DFT results

Compound & Symmetry & Case & Theory & Remark & Surface formation energy [J/m2] \\
\hline
Hf$_3$MoZn$_2$ & P$\bar{3}$m1, no. 164 & (10$\bar{1}$2)-oriented surface & DFT (r2SCAN) & - & 2.31 \\
Li$_2$Se$_3$Sn & Cc, no. 9 & (100)-oriented surface & DFT (r2SCAN) & - & 0.30 \\
Ga$_2$GeTe & I$\bar{4}$2d, no. 122 & (101)-oriented surface & DFT (r2SCAN) & may be polar & 0.70 \\
Mn$_3$O$_6$W & R$\bar{3}$, no. 148 & (11$\bar{2}$0)-oriented surface & r²SCAN+U & may be polar & 1.19 \\
brezinaite (Cr$_3$S$_4$) & - & (20$\bar{1}$)-oriented surface & DFT (r2SCAN) & - & 0.51 \\
Bi$_6$O$_{12}$Os & P$\bar{1}$, no. 2 & (10$\bar{1}$)-oriented surface & DFT (r2SCAN) & - & 0.30 \\
PbSe$_4$Tl$_2$Zr & C2/c, no. 15 & (100)-oriented surface & r²SCAN+rVV10 & may be polar & 0.71 \\
Cs$_2$CuO$_2$ & I4/mmm, no. 139 & (001)-oriented surface & r²SCAN+rVV10 & - & 0.26 \\
ReTiW$_2$ & F$\bar{4}$3m, no. 216 & (211)-oriented surface & DFT (r2SCAN) & - & 3.56 \\
LiNbO2 & P63/mmc & (0001) surface & DFT (r2SCAN) & - & 1.14 \\
CuGaGeTe4 & I-4 & (100) surface & DFT (r2SCAN) & - & 0.34 \\
GaSiO3 & I41/a & (100) surface & DFT (r2SCAN) & - & 0.92 \\